Computed values

Crystal & Space group & Case & Functional & Result \\
\hline
Ta$_{2}$NbMo$_{3}$ & I4/mmm, no. 139 & -2.25% equibiaxial strain in (001) & MACE-MPA-0 (machine-learned potential) & atomic volume 16 Å^3/atom \\
ZrTi$_{5}$S$_{8}$ & Cmmm, no. 65 & +3% axial strain along [001] at fixed cross-section & BEEF-vdW & N(E) within ~0.4 eV of E$_{F}$ 0.827 states/eV per atom \\